Calculated properties

Crystal, Symmetry, Case, Functional, Remark, Isotropic hyperfine parameter a(⁶⁹Ga) [MHz], Ga-69 dipolar hyperfine constant A_dip (A∥ = A_iso + 2A_dip) [MHz]
wurtzite gallium nitride, P63mc, "interstitial titanium, charge +1, spin 3/2, about C3v symmetry, nucleus: Ga with 4 N at 1.94 to 1.95 Å, 5.63 Å from the atom with the most spin, mean of 3 alike", DD-PBE0 on HSE06 geometries, the ground state is unsure; the isotropic part lacks core polarization, 4.00, 0.14